{"formula": "CdZnCu2Pt4Sc8", "sg": "P2/m", "case": "-0.8% isotropic strain within the (001) plane", "xc": "DFT (r2SCAN)", "lattice constant a [Å]": 8.008, "lattice constant b [Å]": 4.632, "lattice constant c [Å]": 8.130, "density [g/cm³]": 8.415, "mean distance to the nearest neighbour [Å]": 2.793, "shortest distance from Pt to its first shell of neighbours [Å]": 2.776}
{"formula": "Ni2InSn3", "sg": "Pn-3m", "xc": "DFT (r2SCAN)", "lattice constant a [Å]": 6.194, "density [g/cm³]": 8.222, "mean distance to the nearest neighbour [Å]": 2.682}
{"formula": "intermetallic LiYbCd", "sg": "P-6m2", "case": "uniaxial [11-20] strain of -1.5%", "xc": "DFT (r2SCAN)", "lattice constant a [Å]": 4.926, "lattice constant c [Å]": 10.79, "density [g/cm³]": 6.495, "mean distance to the nearest neighbour [Å]": 2.981, "shortest distance from Yb to its first shell of neighbours [Å]": 3.300, "longest distance from Yb to its first shell of neighbours [Å]": 3.602}
{"formula": "LaPdAuSn2", "sg": "P4/nmm", "case": "-0.75% uniaxial strain along [110]", "xc": "DFT (r2SCAN)", "lattice constant a [Å]": 4.650, "lattice constant c [Å]": 10.84, "density [g/cm³]": 9.631, "mean distance to the nearest neighbour [Å]": 2.818, "shortest distance from Pd to its first shell of neighbours [Å]": 2.589, "longest distance from Pd to its first shell of neighbours [Å]": 2.675}
{"formula": "intermetallic Fe5Pt4", "sg": "I4/mmm", "case": "spin-polarized, FM", "xc": "DFT (PBEsol)", "lattice constant a [Å]": 7.979, "lattice constant c [Å]": 3.726, "density [g/cm³]": 14.83, "mean distance to the nearest neighbour [Å]": 2.577}
{"formula": "Hg2Cd3SSe4", "sg": "R3m", "xc": "DFT (r2SCAN)", "lattice constant a [Å]": 4.321, "lattice constant c [Å]": 52.88, "density [g/cm³]": 6.330, "mean distance to the nearest neighbour [Å]": 2.632, "shortest distance from Se to its first shell of neighbours [Å]": 2.650, "longest distance from Se to its first shell of neighbours [Å]": 2.677}
{"formula": "Ti2Se3Te", "sg": "P-6m2", "case": "uniaxial [0001] strain of +1.2%", "xc": "r2SCAN+D3(BJ)", "lattice constant a [Å]": 3.537, "lattice constant c [Å]": 26.08, "density [g/cm³]": 5.411, "mean distance to the nearest neighbour [Å]": 2.624, "shortest distance from Te to its first shell of neighbours [Å]": 2.744, "longest distance from Te to its first shell of neighbours [Å]": 2.744}
{"formula": "strontium nickel phosphide (SrNi2P2)", "sg": "I4/mmm", "case": "+2.4% isotropic strain within the (110) plane", "xc": "DFT (r2SCAN)", "lattice constant a [Å]": 3.893, "lattice constant c [Å]": 11.40, "density [g/cm³]": 5.139, "mean distance to the nearest neighbour [Å]": 2.430, "shortest distance from P to its first shell of neighbours [Å]": 2.235, "longest distance from P to its first shell of neighbours [Å]": 2.235}